DFT results

Compound  Theory  Lattice thermal conductivity along b at 300 K by the Boltzmann equation in r2SCAN [W/(m K)]  Lattice thermal conductivity along c at 300 K by the Boltzmann equation in r2SCAN [W/(m K)]  Free path beyond which half of the heat is carried at 300 K by the Boltzmann equation in r2SCAN [nm]  Mean lattice thermal conductivity with one isotope of each element at 300 K by the Boltzmann equation in r2SCAN [W/(m K)]  Share of the heat-carrying phonons' scattering that is by four-phonon collisions at 300 K by the Boltzmann equation in r2SCAN [%]  Lattice thermal conductivity in its best direction at 300 K by the Boltzmann equation in r2SCAN [W/(m K)]
calcio-olivine (Ca2SiO4)  r2SCAN meta-GGA  8.12  8.93  30.4  7.56  4.1  8.93